First-principles data

Zr2Ir6B [P4/mmm], W at the Zr position (W_Zr), 1/8 substitution
functional: HSE06
DOS near EF (about ±0.4 eV): 0.305 states/eV per atom

ZrPt5Zn4 [P4/mmm], neutral vacancy on the Pt sublattice (V_Pt) (site 2 of 3), 40 atoms per supercell
functional: r²SCAN
DOS near EF (about ±0.4 eV): 0.354 states/eV per atom

Cs2TaClBr5 [I4mm], Bi at the Ta position (Bi_Ta), 1/4 substitution
functional: PBEsol
DOS near EF (about ±0.4 eV): 0.602 states/eV per atom

Ta3W2N5 [P-6m2], neutral vacancy on the N sublattice (V_N) (site 3 of 3), 40 atoms per supercell
functional: PBEsol
DOS near EF (about ±0.4 eV): 0.381 states/eV per atom

YPd2Sn [P63/mmc], neutral Sn-on-Y antisite defect (Sn_Y), 32 atoms per supercell
functional: r2SCAN+SOC
DOS near EF (about ±0.4 eV): 0.417 states/eV per atom

Na3Pt10Si5 [R32], Au at the Pt position (Au_Pt) (site 1 of 3), 1/20 substitution
functional: HISS
DOS near EF (about ±0.4 eV): 0.215 states/eV per atom

Nb5Ir7 [Pmm2], neutral vacancy on the Nb sublattice (V_Nb) (site 3 of 3), 24 atoms per supercell
functional: MS0
DOS near EF (about ±0.4 eV): 0.813 states/eV per atom

Mo2Al [P-3m1], neutral vacancy on the Al sublattice (V_Al), 27 atoms per supercell
functional: r²SCAN
DOS near EF (about ±0.4 eV): 0.497 states/eV per atom

Ag8Al [I4/mmm]
functional: MGGAC
DOS near EF (about ±0.4 eV): 0.269 states/eV per atom

InGeGaTe3 [P3m1], Si at the Ga position (Si_Ga), 1/4 substitution
functional: HSEsol
remark: doubtful
DOS near EF (about ±0.4 eV): 0.289 states/eV per atom

Y3Ga2SnGe [Cm]
functional: AM05
DOS near EF (about ±0.4 eV): 0.582 states/eV per atom

Ti6RuCu5 [P4mm], neutral Ti-on-Ru antisite, 48-atom cell
functional: LDA
DOS near EF (about ±0.4 eV): 0.780 states/eV per atom

Ti2VCN2 [I4mm], P substituting for C, 1 in 5
functional: HSE06
DOS near EF (about ±0.4 eV): 0.370 states/eV per atom

Cu8Al15NiO32 [R-3m]
functional: r2SCAN+rVV10
DOS near EF (about ±0.4 eV): 0.247 states/eV per atom
spin polarisation in the vicinity of the Fermi level: -97.64 %
largest single-site spin moment (m_max): 0.684 Bohr magnetons

Ti4BiN2S [P-6m2], Zr at the Ti position (Zr_Ti) (site 1 of 2), 1/16 substitution
functional: r2SCAN-L
DOS near EF (about ±0.4 eV): 0.529 states/eV per atom

Hf2Pd [Fd-3m], neutral vacancy on the Hf sublattice (V_Hf) (6-fold site), 24 atoms per supercell
functional: WC
DOS near EF (about ±0.4 eV): 1.169 states/eV per atom

Mg3Ni2Ga [Fd-3m], Zn at the Ga position (Zn_Ga), 1/4 substitution
functional: r²SCAN
DOS near EF (about ±0.4 eV): 0.466 states/eV per atom

SrY3In4 [P4/mmm], neutral Y-on-In antisite, 32-atom cell
functional: r²SCAN
DOS near EF (about ±0.4 eV): 0.688 states/eV per atom

MgTi2O4 [I41/amd], Mn at the Ti position (Mn_Ti), 1/8 substitution
functional: r²SCAN
DOS near EF (about ±0.4 eV): 0.262 states/eV per atom
spin polarisation in the vicinity of the Fermi level: 63.39 %
net spin magnetisation per cell: 10.85 Bohr magnetons
largest single-site spin moment (m_max): 4.303 Bohr magnetons

D019 Ti3Sn [P63/mmc]
functional: LDA
DOS near EF (about ±0.4 eV): 1.273 states/eV per atom

Zr2AuAl2 [P4/mbm], Pt at the Au position (Pt_Au), 1/8 substitution
functional: N12
DOS near EF (about ±0.4 eV): 0.440 states/eV per atom

InSnBi [F-43m], Hg at the In position (Hg_In), 1/8 substitution
functional: r²SCAN
DOS near EF (about ±0.4 eV): 0.434 states/eV per atom

Sc3Au2Al3Zn [Cm]
functional: r2SCAN+SOC
DOS near EF (about ±0.4 eV): 0.507 states/eV per atom

Zr2V3Ir [R-3m]
functional: BEEF-vdW
DOS near EF (about ±0.4 eV): 0.942 states/eV per atom